α-cristobalite SiO2(101) slab bearing 4.9 single silanols (≡Si-OH) per square nanometer of surface, band of the O-H stretch of OH bonded to Si (the lower in wavenumber of 2 such; one mode per cell) at the reacting site after the step O-SiMe3* + Al2Me6 → O-Al2Me5* + SiMe4 (earlier: SiMe3(NMe2) binds at O-H and loses NMe2 as HNMe2), in-plane cell area of 1.6 nm²
functional: PBEsol
remark: not checked against measurements; the product may have lower forms; rough, from few k-points
sum of the two in-plane components of the infrared intensity per cell: 260 km/mol

β-Si3N4(0001) covered with NH2 (6.0 nm⁻²) and NH (6.0 nm⁻²), band of the N-C stretch of CH3 bonded to N (mixed with the C-C stretch of CH3 bonded to C; the 3rd highest in wavenumber of 3 such; 2 modes per cell) at the reacting site after the step N-H* + Hf(NEtMe)4 → N-Hf(NEtMe)3* + HNEtMe, in-plane cell area of 1.5 nm²
functional: PBEsol
remark: not checked against measurements; the product may have lower forms
infrared band strength per cell for out-of-plane polarisation: 6.0 km/mol

bare buckled-dimer Si(100)-p(2×2) surface, band of the Si-N stretch of N bonded to two C and Si (mixed with the symmetric N-C stretch of CH3 bonded to N; one mode per cell) at the reacting site after the step SiMe3(NMe2) → SiMe3* + NMe2*, in-plane cell area of 1.2 nm²
functional: PBEsol
remark: not checked against measurements; the product may have lower forms; rough, from few k-points
sum of the two in-plane components of the infrared intensity per cell: 21 km/mol

amorphous InGaZnO4 slab bearing 6.9 OH per square nanometer of surface, band of the bend of OH bonded to Ga (2 modes per cell) at the reacting site before the step O-H* + O-SiH2(NHtBu)* → (O)2SiH2* + tBuNH2 (earlier: SiH2(NHtBu)2 binds at O-H and loses NHtBu as tBuNH2), in-plane cell area of 1.2 nm²
functional: rev-vdW-DF2
remark: not checked against measurements; one small patch, and a learned potential made the glass
infrared band strength per cell for out-of-plane polarisation: 5.3 km/mol